Simulation summary

Task: estimate the r²SCAN result for an yttrium–carbon defect pair (Y_{Zr}–C_{O}) in ordered Hf0.5Zr0.5O2 [Pc] (alloy with ordered site occupancies, energetically preferred defect structure taken separately for each charge) (remark: not checked against measurements).
Answer: relaxation volume in charge state +1 with the Fermi level at the valence band maximum 9.9 Å^3, defect relaxation volume in charge state +1 at E_F = E_CBM 11.9 Å^3, biaxial strain coefficient of the formation energy ((001) plane, tensile strain positive) in charge state +1, Fermi energy at the valence-band maximum -207 meV/% and slope of defect formation energy vs. tensile strain, uniaxial stress along [100], charge +1, Fermi level at the valence band edge -2 meV/%